r²SCAN gives Ba2MgAg4Ga3 (No. 115) an Im ε_inter at ħω = 3 eV of 6.1 and an Im ε_inter at ħω = 5 eV of 4.5.

r²SCAN gives Pt4Cu3Ga (No. 139) an unscreened Drude plasma frequency ħω_p of 5.53 eV, a smallest principal value of unscreened ħω_p of 5.40 eV, a −Re(ε)/Im(ε) at a wavelength of 633 nm of 0.17, an absorptance averaged over the solar spectrum in the opaque limit of 35 %, a T_vis of a 10 nm film of 25 % and a hyperbolic spectral bandwidth Δ(ħω) of 0.00 eV.

r²SCAN predicts that TiMnAs (No. 189) has an As 4p orbital occupancy per atom of 4.0 and a mean energy of the filled arsenic 4p states measured from the Fermi level of -4.69 eV.

r²SCAN+SOC gives MoFe2Pt (No. 119) a magnetocrystalline anisotropy coefficient of 2.20 MJ/m³, an E_MCA of 0.37 meV per magnetic atom, an anisotropy field of 6.6 T, a magnetic hardness parameter √(K/(μ₀M_s²)) of 2.00, a theoretical maximum energy product of 138 kJ/m³ and a spin-only saturation magnetization μ₀M_s of 0.83 T.

r²SCAN predicts that Cu7Si2 (No. 164) has a spectral reflectance R(λ) at 450 nm of 51 %, a spectral reflectance R(λ) at 550 nm of 41 %, a spectral reflectance R(λ) at 633 nm of 44 % and a spectral reflectance R(λ) at 650 nm of 51 %.

r²SCAN gives LaRu4P3 (No. 123) a V_zz(La) of -10.1 ×10²¹ V/m², a La quadrupolar asymmetry parameter η_Q of 0.00, a magnitude of C_Q(La) of 50.5 MHz, a highest ν_NQR(La) of 10.8 MHz, a V_zz(Ru) of 3.01 ×10²¹ V/m² and a Ru quadrupolar asymmetry parameter η_Q of 0.25.

r²SCAN gives CaHfRu6B4 (Pmmm) a bulk resistivity times mean free path along the axis where the product is largest of 19.6 ×10⁻¹⁶ Ω m².

HSE06 gives Rb3UF8 (No. 139) a calculated minimum direct energy gap of 3.40 eV.